Task: estimate the HSE06 result for NaAg3O2 (No. 72).
Answer: computed least direct gap 1.78 eV

Q: What does r²SCAN give for PrBS3 (No. 15) (remark: 4f levels left out)?
A: The computed least direct gap is 2.83 eV.

Q: What does HSE06 give for Rb2Ti2O5 (C2/m)?
A: The computed least direct gap is 5.14 eV.

Q: What does HSE06 give for Os2SbAsTe2 (No. 4)?
A: The computed least direct gap is 1.72 eV.

Task: estimate the PBE result for CaHo5IO12 (P1) (remark: 4f levels left out).
Answer: computed least direct gap 1.89 eV

In experiments on KAlSiO4 (P63), the density is 2.59 g/cm³ (kalsilite).
Q: What does r2SCAN0 give for kalsilite (KAlSiO4) (No. 173)?
A: The computed least direct gap is 7.54 eV, the density is 2.64 g/cm³ and the energy above competing phases is -54 meV/atom.

Task: estimate the r2SCANh result for La4Ti3O9S3 (No. 129).
Answer: computed least direct gap 1.72 eV, density 5.13 g/cm³ and energy above competing phases 50 meV/atom

Q: What does HSE06 give for LiSbSe2 (No. 166)?
A: The computed least direct gap is 1.06 eV.

Q: What does HSE06 give for NaBH4 (No. 216)?
A: The computed least direct gap is 7.97 eV.

Q: What does r2SCANh give for MgCd2WO6 (No. 5)?
A: The computed least direct gap is 3.59 eV, the density is 6.83 g/cm³ and the energy above competing phases is 107 meV/atom.

Q: What does HSEsol give for ordered K1.25Na0.75S (No. 121)?
A: The computed least direct gap is 3.41 eV, the density is 1.89 g/cm³ and the energy above competing phases is 49 meV/atom.

Task: estimate the HSE06 result for AlTaO4 (No. 12).
Answer: computed least direct gap 6.11 eV

Task: estimate the r²SCAN result for K4CuO4 (No. 87).
Answer: computed least direct gap 0.56 eV

Task: estimate the HSE06 result for MgBe2H6 (No. 5).
Answer: computed least direct gap 7.12 eV, density 0.75 g/cm³ and energy above competing phases 35 meV/atom

Q: What does HSE06 give for NaLiCO3 (No. 189)?
A: The computed least direct gap is 6.32 eV.

Q: What does r²SCAN give for GdAlF6 (No. 148)?
A: The computed least direct gap is 6.73 eV.

Task: estimate the r2SCAN+rVV10 result for NaErTe2 (No. 166) (remark: 4f levels left out).
Answer: computed least direct gap 2.62 eV

Q: What does HSE06 give for SrBe2P2 (No. 164)?
A: The computed least direct gap is 1.77 eV.

Q: What does HSEsol give for Mg2ZnP2 (No. 156)?
A: The computed least direct gap is 2.14 eV, the density is 3.25 g/cm³ and the energy above competing phases is 8 meV/atom.

Q: What does r²SCAN give for Li2TiO3 (No. 15)?
A: The computed least direct gap is 2.94 eV.

Q: What does HSE06 give for CsLaCd3Te5 (R3m)?
A: The computed least direct gap is 1.86 eV.

Q: What does HSE06 give for Ag2SrTa2O7 (No. 12)?
A: The computed least direct gap is 2.97 eV.

Q: What does HSE06 give for CsPaS3 (Pm-3m)?
A: The computed least direct gap is 2.09 eV.

Q: What does HSE06 give for Rb2AgVCl6 (No. 12)?
A: The computed least direct gap is 2.65 eV.

Q: What does PBE give for SrCaSn (Pnma)?
A: The computed least direct gap is 0.34 eV.

Q: What does r²SCAN give for CsPbF3 (No. 161)?
A: The computed least direct gap is 4.12 eV.

Task: estimate the r2SCAN+rVV10 result for La3BiO4Cl4 (No. 38).
Answer: computed least direct gap 4.45 eV

Task: estimate the HSE06+D3 result for LuOCl (No. 129).
Answer: computed least direct gap 6.66 eV, density 8.05 g/cm³ and energy above competing phases 36 meV/atom

Q: What does HSE06 give for NaAgAl2S4 (No. 7)?
A: The computed least direct gap is 3.94 eV.

Q: What does r²SCAN give for KNa3Co2O6 (No. 1)?
A: The computed least direct gap is 1.17 eV.

Q: What does HSE06 give for HfW2O8 (No. 164)?
A: The computed least direct gap is 5.40 eV, the density is 5.81 g/cm³ and the energy above competing phases is 11 meV/atom.

Task: estimate the HSE06 result for RbK(NO3)2 (No. 160).
Answer: computed least direct gap 5.16 eV